Computed values

When CuAu₄ (I4/m) is calculated with DFT (r2SCAN), the mean atomic volume is 17 Å³ per atom.

When BaLa₂O₄ (Fd3̄m) is calculated with hybrid DFT (HSE06), the calculated energy band gap is 4.8 eV.

As measured, NbN (phase not stated) has a formation enthalpy of -246.7 kJ/mol, or -1.278 eV/atom (298 K). We ran DFT (r2SCAN) on NbN (I4₁md) and found that its ΔH_f is -1.3 eV per atom.

We ran DFT (r2SCAN) on cubic TlCdF₃ and found that its average electron effective mass is 0.61 m_e.

When MnCoNiGe (F-43m) is calculated with DFT (r2SCAN), the mean atomic volume is 12 Å³ per atom.

We ran DFT (r2SCAN) on LiSc₂O₃ (Cmmm) and found that its mean atomic volume is 10 Å³ per atom.

When Ta2S (P4/nmm) is calculated with r2SCAN+rVV10, from the Fermi surface, the mean plasma frequency is 3.46 eV.

We ran r2SCAN+rVV10 on TlC₂O₂ (C2/m) (remark: without LO-TO splitting) and found that its highest optical phonon frequency at Γ is 1792 cm-1.

When K₂SnO₂ (P2₁2₁2₁) is calculated with r2SCAN+rVV10, the calculated Kane energy at the minimum direct band gap is 1.64 eV.

We ran r2SCAN+rVV10 on chalcopyrite CdSiAs₂ (I4̄2d) (remark: without LO-TO splitting) and found that its highest optical phonon frequency at Γ is 390 cm-1.

When Sr₂MgH₆ (P3̄m1) is calculated with r2SCAN+rVV10, the net magnetic moment μ is 0.0 Bohr magnetons per atom.

We ran DFT (r2SCAN) on Au₃TlGe (P4mm) and found that its ΔH_f is 0.0 eV per atom.

We ran r2SCAN+rVV10 on Ir2BeB2 (I4/mmm) and found that its mean atomic volume is 11 Å³ per atom.

We ran hybrid DFT (HSE06) on wolframite InTaO₄ and found that its calculated energy band gap is 5.4 eV.

We ran r2SCAN with spin-orbit coupling on half-Heusler ZrIrSb and found that its r²SCAN spin-splitting energy ΔE at the CBM is 0.000 meV, its VBM spin splitting (r2SCAN) is 1 meV, its Δ_SO (r2SCAN+SOC) is 0.642 eV, its CBM Rashba splitting parameter calculated with r²SCAN is 0.03 eV Å and its valley splitting energy at the top of the valence band with the r2SCAN meta-GGA is 0.000 meV.

When CuGe₂P₂ (I4₁/amd) is calculated with DFT (r2SCAN), the ΔH_f is -0.1 eV per atom.